With LDA, we obtain for a sheet of ordered In0.5Ga0.5Se0.5Te0.5 (space group Cm, monoclinic) (thickness 1 layer) (remark: doubtful) an E_vac − E_CBM of 4.2 eV. With GGA-PBEsol, we obtain for an ordered In0.5Al0.5Sb(110) slab (space group I-42d, tetragonal) (6.7 Å thin film) an E_vac − E_CBM of 4.7 eV. Calculations on a SnGe2SeTe2(11-20) slab (space group P3m1, trigonal) (6.3 Å thin film) with GGA-PBE yield an E_vac − E_CBM of 4.2 eV. Calculations on a TiSiN2O(010) slab (space group Cc, monoclinic) (5.8 Å thin film) with PW91 yield an E_vac − E_CBM of 3.2 eV. With LDA, we obtain for a sheet of PtS2 (space group P-3m1) (3 layers) an E_vac − E_CBM of 5.1 eV. Calculations on a rutile GeO2(110) slab (space group P42/mnm, tetragonal) (12.5 Å thin film) with revPBE+D3(BJ) yield an E_vac − E_CBM of 6.2 eV. Calculations on a sheet of BiSbTe3 (space group R3m, rhombohedral) (thickness 1 layer) with PBE0@PBE (remark: doubtful) yield an E_vac − E_CBM of 3.8 eV. Calculations on a sheet of BAs with PBE+D3 yield an E_vac − E_CBM of 4.1 eV. With GGA-PBE, we obtain for a sheet of Hf6Se10TeS an E_vac − E_CBM of 5.0 eV. Calculations on a sheet of V2TaAsS6 (space group Cm, monoclinic) (thickness 1 layer) with PBE+D3(BJ) (remark: doubtful) yield an E_vac − E_CBM of 3.6 eV. Calculations on a Te(0001) slab (space group P3121, trigonal) (6.0 Å thin film) with LDA yield an E_vac − E_CBM of 5.2 eV. When Te (P3121) is measured, the electron affinity is 4.44 eV (298 K). Calculations on the (11-20) surface of B2NP (space group R3m) (8.7 Å film) with vdW-DF2 yield an E_vac − E_CBM of 4.5 eV. With GGA-PBE, we obtain for a MgO(110) slab (space group Fm-3m, cubic) (18.0 Å thin film) an E_vac − E_CBM of 2.5 eV. Measurements on MgO (Fm-3m) find an electron affinity of 0.85 eV. Calculations on a brookite TiO2(010) slab (space group Pbca, orthorhombic) (13.8 Å thin film) with r²SCAN yield an E_vac − E_CBM of 5.5 eV. Experiment gives TiO2 (phase not stated) an electron affinity of 4.1 eV (from conduction band minimum versus vacuum). With WC, we obtain for an ordered InP0.4As0.2Sb0.4(11-20) slab (space group R3m, rhombohedral) (6.5 Å thin film) an E_vac − E_CBM of 4.4 eV. Calculations on a Na2BrF(110) slab (space group P4/mmm, tetragonal) (14.0 Å thin film) with GGA-PBE yield an E_vac − E_CBM of 2.1 eV.